First-principles data

O vacancy in the vicinity of the a-SiO₂/a-La₂O₃ interface, 0.3 Å into the amorphous SiO2 from interface 1, total charge 0, reaction: the O vacancy + H2 → 2 H on its cations by r²SCAN (remark: one path at one site in one model; the H2 is bound to the site; not checked against measurements) → ETS − E(site⁰) − E(H₂, gas) 0.41 eV, final-state energy relative to the isolated neutral site and gas-phase H₂ -0.52 eV
vacant O site near the interface of SiO₂ on 4H-SiC (0001) and (000-1), 1.2 Å into the amorphous SiO2 from interface 2, the C face, (000-1), of 4H-SiC against SiO2, total charge 0, reaction: among the atoms of Si-Si + H2, a step that breaks H-H and forms Si-H and Si-H by HISS (remark: one path at one site in one model; a more direct path may be much lower; not checked against measurements) → ETS − E(site⁰) − E(H₂, gas) 0.79 eV